Simulation summary

Sr₂CaBN₃ (No. 123) by SCAN+rVV10 -> CBM effective mass 0.32 m_0
CuBSSe (Cc) by r²SCAN+SOC -> CBM effective mass 0.42 m_0
Cs₂AsF₅ (No. 107) by r²SCAN -> CBM effective mass 1.58 m_0
iron(II) selenate (No. 31) by r²SCAN (remark: not the ground state) -> CBM effective mass 0.42 m_0